We ran DFT (r2SCAN) on Sc3Zn2Ga (P-3m1) (-1.6% biaxial strain in the (0001) plane) and found that its density of states within about 0.2 eV of the Fermi level is 0.670 states/eV per atom, its energy relative to the unstrained cell is 6.516 meV/atom and its mean in-plane stress, positive in tension is -3.595 GPa.
When Sb3AlN3P (P3m1, No. 156) (same cell size and shape as In3AlN3P) is calculated with r2SCAN+rVV10, the density of states within about 0.2 eV of the Fermi level is 0.315 states/eV per atom.